DFT results

Within HSE06, the (11-20) surface of SnSi8C (R3m) (3.8 Å film) is found to have a calculated direct band gap of 1.208 eV.
In2Ga3As4Bi (F222) was studied in r²SCAN, where its density ρ equals 5.873 g/cc, its mean NN distance equals 2.548 Å and its mean nearest-neighbour (NN) distance of gallium for a coordination number of 4 equals 2.566 Å.
Within r²SCAN, W2Co3Ni3 (R32) is found to have a V/N of 12 Å³ per atom.
Si incorporated on the Al sublattice (site 2 of 2) in Ga2Al2As3Sb (P3m1) (1 in 8) was studied in HSE06, where its calculated energy gap between occupied and unoccupied states equals 0.000 eV.
A neutral Mg vacancy in CaMgIn (P31m) (27-atom cell, from the pure elements) was studied in PBEsol, where its energy of formation equals 1.4 eV.
The (100) surface of Fe2Pt2Ni5 (C2/m) (12.0 Å film) was studied in r2SCAN+rVV10 (remark: doubtful: it includes the strain energy of another functional's geometry), where its surface formation energy equals 2.1 J/m².
The (001) surface of MgBi2O6 (P4_2/mnm) (14.7 Å film) was studied in LAK, where its IP equals 6.9 eV.
A neutral Ni vacancy in NiCo2S4 (Fd-3m) (28-atom cell, from the pure elements) was studied in SevenNet-l3i5 (machine-learned potential), where its energy of formation equals 1.6 eV.
Within sX-LDA, the (100) surface of SrCaTe4 (P4/nbm) (10.3 Å film) is found to have a calculated band gap E_g of 1.3 eV.
Within SOGGA, a neutral Ga-on-Pt antisite (5-fold site) in Y2MnPt3Ga4 (P-4m2) (30-atom cell) is found to have a density of states N(E) averaged over approximately E_F ± 0.4 eV of 0.545 states/eV per atom, an electron spin polarization in an energy window around E_F of -9.61 %, a net μ_spin per cell of 7.892 μ_B and a highest spin moment of any atom of 2.950 μ_B.
Mn substituting for Cu (site 2 of 2) in Y2Cu2Te (P-6m2) (12.5% Mn) was studied in r²SCAN, where its density of states N(E) averaged over approximately E_F ± 0.4 eV equals 0.589 states/eV per atom, its electron spin polarization in an energy window around E_F equals -11.16 % and its highest spin moment of any atom equals 3.636 μ_B.
Within PET-OMat-S (machine-learned potential), the (010) surface of TaRu3Co2Al4 (Amm2) (6.3 Å film) is found to have a surface formation energy of 2.2 J/m².